Computed values

Formula, Space group, Method, Remark, Result, lab value
Y2Co12Ni5, R3m, PBEsol, -, maximum magnetic moment on an individual atom 1.59 μB; saturation magnetisation μ_0M_s 1.00 T; unsigned degree of spin polarisation at EF 65 %; ferromagnetic stabilization energy relative to the lowest competing magnetic order 113 meV per magnetic atom, -
intermetallic LiMnCo2, Fm-3m, r²SCAN+rVV10, -, maximum magnetic moment on an individual atom 2.84 μB; saturation magnetisation μ_0M_s 0.00 T; unsigned degree of spin polarisation at EF 0.0 %; ferromagnetic stabilization energy relative to the lowest competing magnetic order -41 meV per magnetic atom, -
Y-type hexaferrite BaCoFe6O11, -, r²SCAN+U, -, maximum magnetic moment on an individual atom 3.93 μB; saturation magnetisation μ_0M_s 0.37 T; ferromagnetic stabilization energy relative to the lowest competing magnetic order -191 meV per magnetic atom, "saturation magnetisation 0.23 T (Y-type hexagonal ferrite (Co2Y), 298 K)"
tungsten oxytrichloride (WOCl3), C2, r²SCAN+U+rVV10, -, maximum magnetic moment on an individual atom 0.39 μB, -
titanium vanadium oxide (TiVO3), R-3, r2SCAN, -, maximum magnetic moment on an individual atom 1.86 μB; saturation magnetisation μ_0M_s 0.00 T; ferromagnetic stabilization energy relative to the lowest competing magnetic order -286 meV per magnetic atom, -
manganese thorium sulfide (MnTh2S5), C2/c, r²SCAN+rVV10, -, maximum magnetic moment on an individual atom 4.22 μB; saturation magnetisation μ_0M_s 0.00 T; ferromagnetic stabilization energy relative to the lowest competing magnetic order -69 meV per magnetic atom, -
potassium chromium fluoride (K3Cr4F12), Pmm2, r²SCAN+U, -, maximum magnetic moment on an individual atom 3.17 μB; saturation magnetisation μ_0M_s 0.64 T; ferromagnetic stabilization energy relative to the lowest competing magnetic order 7.8 meV per magnetic atom, -
lanthanum manganese oxide (La2MnO4), I4/mmm, r²SCAN+U, the magnetic order is undecided, maximum magnetic moment on an individual atom 3.86 μB; saturation magnetisation μ_0M_s 0.00 T; unsigned degree of spin polarisation at EF 0.0 %; ferromagnetic stabilization energy relative to the lowest competing magnetic order -1 meV per magnetic atom, -